Calculated properties

compound & symmetry & theory & result \\
\hline
PSI & P2₁/c, no. 14 & rev-vdW-DF2 & heat of formation -0.1 eV per atom \\
CsAlTi2O6 & C2/m & r2SCAN+rVV10 & magnetic moment 0.0 Bohr magnetons per atom \\
CeRuCuP₂ & P4/nmm, no. 129 & r²SCAN & magnetic moment 0.2 Bohr magnetons per atom \\
rutile-type palladium difluoride & P4₂/mnm, no. 136 & r²SCAN & maximum on-site magnetic moment 1.33 Bohr magnetons; spontaneous magnetization 0.00 T; FM stabilisation energy against the most favourable competing order -121 meV per magnetic atom \\